Within DFT-r2SCAN, Ge on Si's site at the Si core of the basal 90° Shockley partial in silicon carbide (SiC) in P6_3mc (4H polytype, Burgers vector 1/3⟨1-100⟩, line along ⟨11-20⟩, glide plane (0001), core structure: glide set, with the double-period reconstruction, one defect per 12.3 Å of line) (remark: this method missed its lab check in Si) is found to have a defect–dislocation binding energy at E_F = E_V + 0.48 eV, positive for attraction of 0.28 eV and a defect–dislocation binding energy at E_F = E_V + 2.4 eV, positive for attraction of 0.28 eV.

Interstitial O at the As core of the 30° Shockley partial in gallium arsenide (GaAs) in F-43m (Burgers vector 1/6⟨112⟩, line along ⟨110⟩, glide plane (111), core structure: glide set, with its core atoms paired along the line, one defect per 16.0 Å of line) was studied in DFT-r2SCAN (remark: this method missed its lab check in Si), where its dislocation binding energy of the defect with charge 0, positive if attractive equals 0.81 eV and its dislocation binding energy of the defect with charge -2, positive if attractive equals 1.73 eV.

Within HSE06 on r2SCAN geometries, interstitial Li at the P core of the 30° Shockley partial in indium phosphide (InP) in F-43m (Burgers vector 1/6⟨112⟩, line along ⟨110⟩, glide plane (111), core structure: glide set, with its core atoms paired along the line, one defect per 16.7 Å of line) (remark: the same calculation in r2SCAN missed its lab check in Si; only the best place tried, as it's hardly bound or is repelled; includes the potential of a charged line, which depends on the cell) is found to have a dislocation binding energy of the defect with charge +1, positive if attractive of -0.05 eV.

Within HSE06 on r2SCAN geometries, interstitial He at the 90° Shockley partial in silicon (Si) in Fd-3m (Burgers vector 1/6⟨112⟩, line along ⟨110⟩, glide plane (111), core structure: glide set, with the double-period reconstruction, one defect per 15.4 Å of line) (remark: the same calculation in r2SCAN missed its lab check) is found to have a defect–dislocation binding energy at E_F = E_V + 0.09 eV, positive for attraction of 0.53 eV and a defect–dislocation binding energy at E_F = E_V + 0.97 eV, positive for attraction of 0.53 eV.